We ran r²SCAN+D3(BJ) on Sr<sub>4</sub>AsBiO [#107] and found that its mean electron effective mass is 0.26 electron masses.

We ran PBEsol on NaAgLi<sub>2</sub>ZrO<sub>4</sub> [#8] and found that its mean electron effective mass is 0.57 electron masses.